Simulation summary

Q: What does HISS give for the (11-20) facet of InSbSn (space group P6_3mc) (t_film = 4.2 Å)?
A: The workfunction is 4.4 eV.

Q: What does GGA-PBEsol give for the (010) surface of Ca3Zn2Ge4 (space group C2/m) (6.3 Å film)?
A: The workfunction is 3.7 eV.

Task: estimate the MS-PBEl result for the (110) facet of Ag2BaY (space group P4/mmm) (t_film = 10.6 Å).
Answer: workfunction 2.5 eV

Task: estimate the r²SCAN result for the (100) facet of BIn2Sb3 (space group I-4m2) (t_film = 8.5 Å).
Answer: workfunction 4.3 eV

Task: estimate the r2SCAN+SOC result for the (110) facet of Pd3Se (space group Cmcm) (t_film = 13.6 Å).
Answer: workfunction 4.9 eV

Q: What does v2-sregTM give for the (110) facet of HfPdRhSn (space group F-43m) (t_film = 9.2 Å)?
A: The workfunction is 4.3 eV.

Q: What does r²SCAN give for the (11-20) facet of Ag3Al2Cu2 (space group R3m) (t_film = 5.6 Å)?
A: The workfunction is 4.0 eV.

Task: estimate the GGA-PBEsol result for the (100) surface of Pt3Ni (space group I4/mmm) (5.7 Å film).
Answer: workfunction 5.6 eV